DFT results

NiCuAl (P3m1), Cd substituting for Cu, 25% Cd by MS2 → mean density of states in a window of roughly ±0.4 eV centred on E$_{F}$ 0.589 states/eV per atom
Al$_{3}$N$_{2}$As (Imm2), neutral As antisite on the N site, supercell size: 30 atoms by r2SCAN+SOC → mean density of states in a window of roughly ±0.4 eV centred on E$_{F}$ 0.113 states/eV per atom
BaAl$_{4}$ (I4/mmm), neutral Al vacancy (5-fold site), +1.5% biaxial strain in the (001) plane, 25-atom supercell by PBEsol → mean density of states in a window of roughly ±0.4 eV centred on E$_{F}$ 0.342 states/eV per atom
Ta$_{2}$NbN$_{3}$ (Amm2) by r2SCAN → mean density of states in a window of roughly ±0.4 eV centred on E$_{F}$ 0.065 states/eV per atom